Simulation summary

Q: What does r2SCAN give for YInWO6 [P42nm]?
A: The Y 4d PDOS per atom integrated over occupied states is 1.1, the occupied Y 4d band centre relative to the VBM is -2.98 eV, the In 5s PDOS per atom integrated over occupied states is 0.5, the occupied In 5s band centre relative to the VBM is -5.34 eV, the In 5p PDOS per atom integrated over occupied states is 0.7 and the occupied In 5p band centre relative to the VBM is -3.66 eV.

Task: estimate the r2SCAN result for Tb2Ni3Si5 [Ibam].
Answer: avg. Bader vol. (Tb) 15.6 Å3, avg. Bader vol. (Ni) 14.2 Å3 and avg. Bader vol. (Si) 15.1 Å3